compound & space group & system & functional & remark & result \\
\hline
FeZn(110) surface & P4/mmm & 5.4 Å thick film & DFT-r2SCAN & - & γ$_{surf}$ 1.85 J m-2 \\
KLi$_{2}$SbSe$_{4}$(100) surface & I$\bar{4}$2m & 10.5 Å thick film & DFT-PBEsol & - & γ$_{surf}$ 0.26 J m-2 \\
Ca$_{2}$Au$_{4}$AgGa$_{3}$ & P$\bar{4}$m2 & neutral native gallium interstitial ($\mathrm{Ga_{i}}$), 30 atoms per supercell & DFT-HSE06 & - & average DOS within approximately ±0.4 eV of the Fermi level 0.324 states/eV per atom \\
IrCo$_{2}$Pt(100) surface & P4/nmm & 3.7 Å thick film & DFT-r2SCAN & - & average DOS within approximately ±0.2 eV of the Fermi level 0.820 states/eV per atom; spin polarization around the Fermi energy -36.02 %; maximum site-projected spin moment 2.179 μ_B \\
CsNa2Bi & P-3m1 & - & r²SCAN+SOC & - & average DOS within approximately ±0.2 eV of the Fermi level 0.062 states/eV per atom \\
VSn$_{3}$S$_{4}$Se$_{4}$ & P2/m & - & PBEsol+DMFT & - & largest long-lived d-shell local moment in the paramagnetic state 0.887 μ_B; max. instantaneous d moment 1.930 μ_B \\
Sc3Bi2Se & C2/m & Pb substituting for Bi (site 2 of 3), 1 in 12 & rev-vdW-DF2 & doubtful: it includes the strain energy of another functional's geometry & substitution energy 0.56 eV \\
Ru$_{2}$CoNiAl$_{4}$(100) surface & I4/mmm & 4.2 Å thick film & HISS & - & calculated band gap 0.00 eV \\
Ti4MoC5 & R-3m & - & DFT-HSE06 & - & average DOS within approximately ±0.4 eV of the Fermi level 0.182 states/eV per atom \\
PtPdTe$_{3}$Se & P3m1 & - & rVV10 & - & lowest zone-centre optic mode frequency (negative when imaginary) 35.83 cm^-1 \\
ilmenite-type LiNbO$_{3}$ & R$\bar{3}$ & substitutional barium impurity at the niobium site (BaNb), 1 out of 8 & SevenNet-l3i5+D3(BJ) (machine-learned potential) & - & substitution energy 6.82 eV \\
KPbP(11$\bar{2}$0) surface & P6$_{3}$mc & 6.2 Å thick film & HISS & doubtful: it includes the strain energy of another functional's geometry & γ$_{surf}$ 0.44 J m-2 \\